Simulation summary

Hf2Ag (I4/mmm), +3% biaxial strain parallel to (001) / DFT-LDA (remark: doubtful: differences from other cells or methods may come from unequal k-meshes, smearings or other settings) / frequency of the lowest Γ-point optical mode (negative values denote imaginary frequencies) 110.6 cm⁻¹
beta-silicon nitride (P63/m), uniaxial strain ε = +1.5% along [0001] / PET-OMAD-S+D3(BJ) (machine-learned potential) / frequency of the lowest Γ-point optical mode (negative values denote imaginary frequencies) 168.7 cm⁻¹
HfTa2C2Si (P3m1) / PET-OMat-S (machine-learned potential) / frequency of the lowest Γ-point optical mode (negative values denote imaginary frequencies) 79.32 cm⁻¹
TiCoPtAl (Pmmm) / MACE-MPA-0 (machine-learned potential) / frequency of the lowest Γ-point optical mode (negative values denote imaginary frequencies) 71.45 cm⁻¹
ZrPCl (P3m1) / PET-OMat-S+D3(BJ) (machine-learned potential) / frequency of the lowest Γ-point optical mode (negative values denote imaginary frequencies) 125.7 cm⁻¹
HfGeSi2O8 (P2/m) / MACE-MPA-0+D3(BJ) (machine-learned potential) / frequency of the lowest Γ-point optical mode (negative values denote imaginary frequencies) 134.7 cm⁻¹
Pb3Ge2Si (P3m1) / DFT-LDA / frequency of the lowest Γ-point optical mode (negative values denote imaginary frequencies) 31.33 cm⁻¹
Ti2SnO6 (C222) / DFT (PBE) / frequency of the lowest Γ-point optical mode (negative values denote imaginary frequencies) -31.38 cm⁻¹ / average ε_∞ 3.183
w-boron nitride, +2.4% biaxial strain in (0001), no Poisson relaxation / DFT (PBE) / frequency of the lowest Γ-point optical mode (negative values denote imaginary frequencies) 468.7 cm⁻¹
CdHgSSe (R3m) / DFT (PBEsol) / frequency of the lowest Γ-point optical mode (negative values denote imaginary frequencies) 27.19 cm⁻¹
rubidium hexafluoroantimonate (R-3), using the CsSbF6 cell parameters / SevenNet-l3i5 (machine-learned potential) / frequency of the lowest Γ-point optical mode (negative values denote imaginary frequencies) 30.40 cm⁻¹
Pb2HfTiO6 (Pmm2), -0.5% biaxial strain parallel to (001) / DFT (PBEsol) / frequency of the lowest Γ-point optical mode (negative values denote imaginary frequencies) 19.72 cm⁻¹
cadmium chloride (R-3m), uniaxial strain ε = -1.5% along [1-100] / PBE+D3(BJ) / frequency of the lowest Γ-point optical mode (negative values denote imaginary frequencies) 125.8 cm⁻¹
cubic gallium arsenide, uniaxial strain ε = +2% along [110] / DFT (PBE) / frequency of the lowest Γ-point optical mode (negative values denote imaginary frequencies) 249.2 cm⁻¹
Pr2V2O7 (Fd-3m) / PET-OMat-S (machine-learned potential) / frequency of the lowest Γ-point optical mode (negative values denote imaginary frequencies) -197.2 cm⁻¹
HfZr2NbO8 (I-4) / MACE-MPA-0 (machine-learned potential) / frequency of the lowest Γ-point optical mode (negative values denote imaginary frequencies) 89.65 cm⁻¹
half-Heusler titanium nickel tin (F-43m), +0.75% biaxial strain parallel to (001) / rev-vdW-DF2 / frequency of the lowest Γ-point optical mode (negative values denote imaginary frequencies) 209.5 cm⁻¹
cubic rubidium sulfide, at 3 gigapascals / PBE+D3(BJ) / frequency of the lowest Γ-point optical mode (negative values denote imaginary frequencies) 100.2 cm⁻¹ / average ε_∞ 3.300 / long-wavelength refractive index n_∞ averaged over polarisation directions 1.817 / birefringence n_∥ − n_⊥ relative to the optic axis 0.000
niobium ditelluride, two-dimensional (2D) nanosheet / r2SCAN meta-GGA / frequency of the lowest Γ-point optical mode (negative values denote imaginary frequencies) 95.03 cm⁻¹
spinel Y2CdS4 (Fd-3m), at 1.5 GPa / r2SCAN+D3(BJ)-ATM / frequency of the lowest Γ-point optical mode (negative values denote imaginary frequencies) 55.87 cm⁻¹ / average ε_∞ 5.591 / long-wavelength refractive index n_∞ averaged over polarisation directions 2.365 / birefringence n_∥ − n_⊥ relative to the optic axis 0.000
Sc2InGaSe6 (R3) / SevenNet-l3i5 (machine-learned potential) / frequency of the lowest Γ-point optical mode (negative values denote imaginary frequencies) 29.10 cm⁻¹
Ge5Si (Imm2), +1% biaxial strain in (001), no Poisson relaxation / Tersoff (force field) / frequency of the lowest Γ-point optical mode (negative values denote imaginary frequencies) 132.9 cm⁻¹
B20 CoSi (P213) / GFN1-xTB (tight binding) / frequency of the lowest Γ-point optical mode (negative values denote imaginary frequencies) 165.0 cm⁻¹
K2Ag2SeTe (P4mm), uniaxial strain ε = +1.6% along [001] / DFT (PBE) / frequency of the lowest Γ-point optical mode (negative values denote imaginary frequencies) 12.18 cm⁻¹
Au3Cu5Sb8 (P-3m1) / SevenNet-0 (machine-learned potential) / frequency of the lowest Γ-point optical mode (negative values denote imaginary frequencies) 16.56 cm⁻¹
CdMg2N2 (P-3m1) / PET-OMat-S (machine-learned potential) / frequency of the lowest Γ-point optical mode (negative values denote imaginary frequencies) 101.5 cm⁻¹
Cu2AlGaO4 (P-3m1) / DFT (PBEsol) / frequency of the lowest Γ-point optical mode (negative values denote imaginary frequencies) 60.97 cm⁻¹ / average ε_∞ 5.787 / long-wavelength refractive index n_∞ averaged over polarisation directions 2.406 / birefringence n_∥ − n_⊥ relative to the optic axis -0.319
Cu3Au-type ScIr3, using the ScPt3 cell parameters / PET-OMat-S (machine-learned potential) / frequency of the lowest Γ-point optical mode (negative values denote imaginary frequencies) 92.55 cm⁻¹
ZnTlInO4 (R3m) / SevenNet-l3i5+D3(BJ) (machine-learned potential) / frequency of the lowest Γ-point optical mode (negative values denote imaginary frequencies) 58.79 cm⁻¹
ordered Zn0.5Hg0.5I2 (P-4m2) / PET-OMat-S+D3(BJ) (machine-learned potential) / frequency of the lowest Γ-point optical mode (negative values denote imaginary frequencies) 18.73 cm⁻¹
A15 V3As (Pm-3n), +1.5% biaxial strain parallel to (110) / r2SCAN meta-GGA / frequency of the lowest Γ-point optical mode (negative values denote imaginary frequencies) 145.7 cm⁻¹
alpha-quartz SiO2 (P3121), at 5 GPa / PET-MAD-S 1.6 (machine-learned potential) / frequency of the lowest Γ-point optical mode (negative values denote imaginary frequencies) 142.2 cm⁻¹